Computed values

Within SevenNet-l3i5+D3(BJ) (machine-learned potential), PbSiS4 (P-4m2) is found to have a cell volume per atom of 23 A^3/atom.
A two-dimensional structure of MoNb2S5Se was studied in DFT (PBE), where its mean distance to the closest neighbouring atom equals 2.459 Å, its vertical distance between the top and bottom atoms equals 3.328 Å, its lattice parameter along the a axis equals 3.312 Å, its lattice constant b equals 17.23 Å and its average nearest-neighbor distance at the 6-coordinate Nb site equals 2.492 Å.